| compound | symmetry | system | experimental value | method | remark | computed band gap [eV] |
|---|---|---|---|---|---|---|
| 2H-SiC | P63mc | +1.5% biaxial strain in the (0001) plane | unstrained SiC (2H, P63mc): band gap = 3.2 eV | GGA-PBEsol | - | 2.25 |
| Ti3Mn3InSb | Amm2 | +1.6% biaxial strain in the (001) plane | - | GGA-PBEsol | doubtful | 0.00 |
| indium monoselenide | - | 2D slab | - | GGA-PBEsol | - | 1.40 |
| zinc metasilicate | R32, No. 155 | +1.2% uniaxial strain along [0001] | - | HSE06@PBE | - | 4.86 |
| ScNbN₂O | Cmmm, No. 65 | +2% uniaxial strain along [010] | - | GW (G0W0 from PBE) | - | 2.20 |
| LaPt₅ | P6/mmm, No. 191 | -1.5% biaxial strain in the (0001) plane | unstrained LaPt5 (CaCu5 type, P6/mmm): band gap = 0 eV (a metal, no gap) | GGA-PBE | - | 0.00 |
| SnPb₃O₄ | I4mm, No. 107 | +2.4% biaxial strain in the (001) plane, other dimensions held | - | HSE | - | 1.77 |
| Mg₄As₂O₉ | P3̄, No. 147 | at 8 GPa | - | HSE03 | - | 3.08 |
| fluorite titanium dioxide | Fm3̄m, No. 225 | - | TiO2 (anatase, I41/amd): band gap = 3.2 eV (bulk value) | LDA | - | 1.04 |
| PbCdS₂ | Cm, No. 8 | - | - | HSE06@PBE | - | 1.85 |
| PdNiGe | P3m1, No. 156 | +1.6% biaxial strain in the (0001) plane, other dimensions held | - | GGA-PBE | - | 0.00 |
| aluminum monoselenide | C2/m, No. 12 | - | - | HSE06@PBE | - | 1.92 |